{"compound": "clean Ru(0001)", "system": "surface Ru atom (bonded to 9 Ru, and to Cl of the adsorbate; level with the adsorbate-free surface's top heavy atom; one of 6 alike) beside the adsorbed product of the step MoO2Cl* → MoO2* + Cl* (earlier: MoO2Cl2 dissociates at its bond to Cl), 0.99 nm⁻² coverage", "method": "RPBE ΔSCF on r2SCAN+rVV10 geometries", "remark": "its lab check passed, but had no case like this; the product may have lower forms", "ruthenium 3d5/2 electron binding energy below the Fermi level after calibration against a single experimental peak [eV]": 279.76, "Ru 3d5/2 CLS relative to the substrate component [eV]": -0.24}